Simulation summary

Q: What does DFT-HSE06 give for an O vacancy with added H and F near the interface of amorphous HfO2 on amorphous InGaZn4O7 (0.2 Å into the amorphous HfO2 from interface 1) (remark: one site in one model; one charge is only metastable; includes a wider rearrangement of the stack; this method missed its lab check)?
A: The trap energy ET − EV for the +2/0 transition, with respect to the a-InGaZn4O7 valence band is 3.86 eV.